Within r2SCAN ΔSCF on r2SCAN+rVV10 geometries, a surface Zr atom (bonded to 6 O, and to I of the adsorbate; 1.6 Å below the adsorbate-free surface's top heavy atom) beside intact adsorbed EtI on hydroxylated monoclinic ZrO2(-111), with 4.5 bridging OH per nm² (coverage 0.75 per nm²) (remark: its lab check passed, but had no case like this; its calibration, in a metal, may not carry over; less sure for a transition metal in a compound) is found to have a Zr 3d5/2 core-level binding energy (CLBE, from the surface's pre-adsorption vacuum level, aligned to one measured peak) of 185.85 eV.